amorphous In-Ga oxide (In:Ga = 2:1), O atom (of a hydroxyl; neighbours In at 2.15 Å (which has 5 O), In at 2.18 Å (7 O), In at 2.32 Å (5 O); H at 1.006 Å; 1.01 Å from the defect) at interstitial H (charge -1; as a hydroxyl; nearest metals Ga at 2.4 Å, In at 2.5 Å, In at 2.7 Å, In at 2.7 Å and In at 2.8 Å) | LAK on r2SCAN geometries (remark: such values missed their lab check; a learned potential made the glass; metals trap two of the electrons, and in HSE06 such forms are almost never as stable as charge +1) | quadrupole coupling C_Q of ¹⁷O: -3.70 MHz | field-gradient asymmetry η: 0.61
a-In-Zn-O (cation ratio In:Zn = 1:1), O atom (neighbours Zn at 1.94 Å (which has 4 O), Zn at 2.04 Å (4 O), In at 2.17 Å (6 O), In at 2.45 Å (4 O); 3.85 Å from the defect) at an O vacancy (charge 0; the missing O was bonded to 1 In and 2 Zn; nearest metals Zn at 1.7 Å, In at 1.8 Å, Zn at 2.3 Å, Zn at 3.4 Å and Zn at 3.5 Å) | r2SCAN (remark: such values missed their lab check; a learned potential made the glass; the structure isn't a minimum in HSE06) | quadrupole coupling C_Q of ¹⁷O: -2.32 MHz | field-gradient asymmetry η: 0.46
a-Ga-Zn-O (cation ratio Ga:Zn = 2:1), O atom (bonded to 1 Ga and 3 Zn; 3.22 Å from the defect) at an O vacancy (charge +2; the missing O was bonded to 2 Ga and 1 Zn; nearest metals Zn at 1.8 Å, Ga at 2.1 Å, Ga at 2.6 Å, Zn at 3.0 Å and Ga at 3.3 Å) | HSE06 on r2SCAN geometries (remark: such values missed their lab check; a learned potential made the glass) | quadrupole coupling C_Q of ¹⁷O: 2.56 MHz
amorphous In-Ga-Zn-O (In:Ga:Zn = 10:1:1), O atom (bonded to 3 In; 2.89 Å from the defect) at an O vacancy (charge +2; the missing O was bonded to 2 In and 1 Zn; nearest metals Zn at 1.9 Å, In at 2.2 Å, In at 2.3 Å, In at 3.2 Å and In at 3.5 Å) | HSE06 on r2SCAN geometries (remark: such values missed their lab check; a learned potential made the glass) | quadrupole coupling C_Q of ¹⁷O: 2.91 MHz
amorphous In-Ga-Zn-O (In:Ga:Zn = 1:2:1), O atom (bonded to 1 In and 2 Ga; 2.72 Å from the defect) at an O vacancy holding one H (charge +1; as H on metal; the missing O was bonded to 2 In, 1 Ga and 1 Zn; nearest metals Zn at 2.0 Å, In at 2.2 Å, In at 2.3 Å, Ga at 2.5 Å and In at 3.3 Å) | r2SCAN (remark: such values missed their lab check; a learned potential made the glass) | quadrupole coupling C_Q of ¹⁷O: 5.76 MHz | field-gradient asymmetry η: 0.50
a-In-Zn-O (cation ratio In:Zn = 1:2), O atom (bonded to 1 In and 3 Zn at 1.95 to 2.14 Å), defect-free, quenched sample 7 | LAK on r2SCAN geometries (remark: such values missed their lab check; a learned potential made the glass) | quadrupole coupling C_Q of ¹⁷O: 2.24 MHz
a-In-Ga-O (cation ratio In:Ga = 1:1), O atom (bonded to 3 In and 1 Ga; to 2 In and 1 Ga without the defect; 2.97 Å from the defect) at interstitial H (charge -1; as a hydroxyl; nearest metals Ga at 2.6 Å, In at 2.7 Å, In at 2.9 Å, In at 2.9 Å and Ga at 2.9 Å) | LAK on r2SCAN geometries (remark: such values missed their lab check; a learned potential made the glass; metals trap two of the electrons, and in HSE06 such forms are almost never as stable as charge +1) | quadrupole coupling C_Q of ¹⁷O: 2.17 MHz
a-In-Zn-O (cation ratio In:Zn = 5:1), O atom (bonded to 3 In and 1 Zn at 2.11 to 2.19 Å), defect-free, quenched sample 3 | r2SCAN with semicore states (remark: such values missed their lab check; a learned potential made the glass) | quadrupole coupling C_Q of ¹⁷O: -1.11 MHz
amorphous InGaZnO4 (cooled at 3 K/ps), O atom (bonded to 3 In and 1 Zn; 3.38 Å from the defect) at an O vacancy (charge 0; the missing O was bonded to 1 In, 1 Ga and 1 Zn; nearest metals Zn at 1.5 Å, In at 1.6 Å, Ga at 2.6 Å, Ga at 3.3 Å and In at 3.7 Å) | HSE06 on r2SCAN geometries (remark: such values missed their lab check; a learned potential made the glass) | quadrupole coupling C_Q of ¹⁷O: -2.29 MHz
amorphous In-Ga-Zn-O (In:Ga:Zn = 1:4:1), O atom (bonded to 2 In and 1 Ga; to 2 In, 1 Ga and 1 Zn without the defect; 2.51 Å from the defect) at an O vacancy (charge +2; the missing O was bonded to 1 In and 3 Ga; nearest metals Ga at 2.1 Å, Ga at 2.2 Å, Ga at 2.3 Å, In at 2.5 Å and Ga at 3.1 Å) | HSE06 on r2SCAN geometries (remark: such values missed their lab check; a learned potential made the glass; includes a lasting rearrangement of the glass) | quadrupole coupling C_Q of ¹⁷O: 6.66 MHz
amorphous In-Ga-Zn-O (In:Ga:Zn = 5:1:6), O atom (bonded to 2 In and 2 Zn at 1.99 to 2.31 Å), defect-free, quenched sample 6 | LAK on r2SCAN geometries (remark: such values missed their lab check; a learned potential made the glass) | quadrupole coupling C_Q of ¹⁷O: 5.50 MHz
amorphous In-Ga-Zn-O (In:Ga:Zn = 3:1:2), O atom (bonded to 3 In and 1 Zn; 3.41 Å from the defect) at two interstitial H from a split H2 (charge 0; as one H on metal and a hydroxyl; the metals nearest to either H are Zn at 1.6 Å, Zn at 1.9 Å, Ga at 2.3 Å, Zn at 2.5 Å and In at 2.7 Å) | LAK on r2SCAN geometries (remark: such values missed their lab check; a learned potential made the glass; includes a lasting rearrangement of the glass) | quadrupole coupling C_Q of ¹⁷O: 2.13 MHz
amorphous In-Ga-Zn-O (In:Ga:Zn = 2:3:1), O atom (bonded to 1 In and 2 Ga; 2.65 Å from the defect) at interstitial H (charge -1; as H on metal; nearest metals Ga at 1.5 Å, Ga at 2.4 Å, Ga at 2.8 Å, Ga at 3.1 Å and Ga at 3.3 Å) | LAK on r2SCAN geometries (remark: such values missed their lab check; a learned potential made the glass; usually not the lowest form at this charge; includes a lasting rearrangement of the glass) | quadrupole coupling C_Q of ¹⁷O: 4.50 MHz
amorphous form of Ga2O3, O atom (bonded to 3 Ga; 3.05 Å from the defect) at interstitial H (charge -1; as H on metal; nearest metals Ga at 1.5 Å, Ga at 2.6 Å, Ga at 3.4 Å, Ga at 3.4 Å and Ga at 3.5 Å) | r2SCAN (remark: such values missed their lab check; a learned potential made the glass; usually not the lowest form at this charge) | quadrupole coupling C_Q of ¹⁷O: -5.07 MHz | field-gradient asymmetry η: 0.85
amorphous Ga-Zn oxide (Ga:Zn = 1:5), O atom (bonded to 1 Ga and 2 Zn at 1.84 to 1.93 Å), defect-free, quenched sample 4 | LAK on r2SCAN geometries (remark: such values missed their lab check; a learned potential made the glass; the sign means little, as η is near 1) | quadrupole coupling C_Q of ¹⁷O: 2.26 MHz
a-In-Ga-O (cation ratio In:Ga = 3:1), O atom (bonded to 3 In and 1 Ga; to 2 In and 1 Ga without the defect; 2.95 Å from the defect) at an O vacancy holding one H (charge -1; as H on metal; the missing O was bonded to 3 In and 1 Ga; nearest metals Ga at 1.7 Å, In at 1.9 Å, In at 2.4 Å, In at 2.5 Å and In at 3.6 Å) | HSE06 on r2SCAN geometries (remark: such values missed their lab check; a learned potential made the glass; it may ionize in a larger cell; metals trap two of the electrons, and in HSE06 such forms are almost never as stable as charge +1; the sign means little, as η is near 1) | quadrupole coupling C_Q of ¹⁷O: -3.94 MHz
amorphous In-Ga-Zn-O (In:Ga:Zn = 4:1:1), O atom (bonded to 1 In, 1 Ga and 2 Zn at 1.90 to 2.22 Å), defect-free, quenched sample 6 | LAK on r2SCAN geometries (remark: such values missed their lab check; a learned potential made the glass; the sign means little, as η is near 1) | quadrupole coupling C_Q of ¹⁷O: -3.08 MHz
a-Ga-Zn-O (cation ratio Ga:Zn = 1:2), O atom (bonded to 4 Zn; 3.81 Å from the defect) at an O vacancy holding two H (charge +2; as one H on metal and a hydroxyl; the missing O was bonded to 4 Zn; nearest metals Zn at 1.8 Å, Zn at 1.9 Å, Zn at 2.1 Å, Zn at 2.4 Å and Zn at 3.4 Å) | r2SCAN (remark: such values missed their lab check; a learned potential made the glass) | quadrupole coupling C_Q of ¹⁷O: -1.24 MHz | field-gradient asymmetry η: 0.70
a-In-Zn-O (cation ratio In:Zn = 2:1), O atom (bonded to 2 In and 2 Zn; 2.87 Å from the defect) at an O vacancy with one H 2.7 Å away (charge -1; as H on metal; the missing O was bonded to 3 In and 1 Zn; the metals nearest to the vacant site are In at 1.5 Å, In at 2.1 Å, Zn at 2.2 Å, In at 2.4 Å and In at 3.7 Å) | LAK on r2SCAN geometries (remark: such values missed their lab check; a learned potential made the glass; it may ionize in a larger cell; metals trap two of the electrons, and in HSE06 such forms are almost never as stable as charge +1; the sign means little, as η is near 1) | quadrupole coupling C_Q of ¹⁷O: 2.37 MHz
a-Ga-Zn-O (cation ratio Ga:Zn = 1:1), O atom (bonded to 2 Ga and 2 Zn; 3.98 Å from the defect) at an O vacancy with one H 2.8 Å away (charge -1; as H on metal; the missing O was bonded to 2 Ga and 1 Zn; the metals nearest to the vacant site are Ga at 1.5 Å, Zn at 1.9 Å, Ga at 2.1 Å, Zn at 3.3 Å and Ga at 3.4 Å) | HSE06 on r2SCAN geometries (remark: such values missed their lab check; a learned potential made the glass; metals trap two of the electrons) | quadrupole coupling C_Q of ¹⁷O: 3.08 MHz
a-In-Ga-O (cation ratio In:Ga = 1:2), O atom (bonded to 3 Ga; 2.69 Å from the defect) at interstitial H (charge +1; as a hydroxyl; nearest metals Ga at 2.4 Å, Ga at 2.4 Å, Ga at 3.0 Å, Ga at 3.1 Å and In at 3.4 Å) | HSE06 on r2SCAN geometries (remark: such values missed their lab check; a learned potential made the glass; the sign means little, as η is near 1) | quadrupole coupling C_Q of ¹⁷O: -4.54 MHz
a-In-Zn-O (cation ratio In:Zn = 1:3), O atom (neighbours Zn at 1.87 Å (which has 4 O), Zn at 1.88 Å (4 O), Zn at 1.93 Å (4 O); 2.94 Å from the defect) at an O vacancy (charge 0; the missing O was bonded to 2 In and 1 Zn; nearest metals In at 2.0 Å, In at 2.1 Å, Zn at 2.6 Å, Zn at 2.8 Å and Zn at 3.4 Å) | r2SCAN (remark: such values missed their lab check; a learned potential made the glass; it may ionize in a larger cell) | quadrupole coupling C_Q of ¹⁷O: 3.49 MHz | field-gradient asymmetry η: 0.78
amorphous In-Ga-Zn-O (In:Ga:Zn = 1:1:4), O atom (bonded to 1 Ga and 3 Zn; 3.96 Å from the defect) at an O vacancy with one H 3.8 Å away (charge -1; as H on metal; the missing O was bonded to 1 In, 1 Ga and 2 Zn; the metals nearest to the vacant site are Zn at 1.6 Å, In at 1.6 Å, Zn at 2.1 Å, Zn at 2.4 Å and Ga at 2.9 Å) | LAK on r2SCAN geometries (remark: such values missed their lab check; a learned potential made the glass; it may ionize in a larger cell; metals trap two of the electrons, and in HSE06 such forms are almost never as stable as charge +1) | quadrupole coupling C_Q of ¹⁷O: -2.94 MHz
amorphous In-Ga-Zn-O (In:Ga:Zn = 3:1:1), O atom (bonded to 2 In and 1 Ga; 3.36 Å from the defect) at an O vacancy with one H 2.2 Å away (charge -1; as H on metal; the missing O was bonded to 4 In; the metals nearest to the vacant site are In at 1.8 Å, In at 2.0 Å, In at 2.4 Å, In at 2.6 Å and In at 3.7 Å) | r2SCAN (remark: such values missed their lab check; a learned potential made the glass; it may ionize in a larger cell; metals trap two of the electrons, and in HSE06 such forms are almost never as stable as charge +1) | quadrupole coupling C_Q of ¹⁷O: 5.25 MHz | field-gradient asymmetry η: 0.65